First-principles data

formula; case; method; remark; log10 of the uptake rate ratio, TiC(100) versus HfO₂, 250 °C
bare TiC(100) versus amorphous HfO2 with 6.7 OH per nm²; "initial uptake of MoO2Cl2 after the inhibitor butanethiol (100 Pa; a layer with a one-molecule gap in each cell wherever it stays), precursor at 10 Pa"; transition-state theory on optB88-vdW//r²SCAN+rVV10 (no better than guessing on published processes); "r2SCAN+rVV10 missed its lab check on sticking probabilities; first steps on ideal surfaces, not a film's selectivity; one patch of a glass that a learned potential made; this approach missed its lab check on selectivity"; 0.1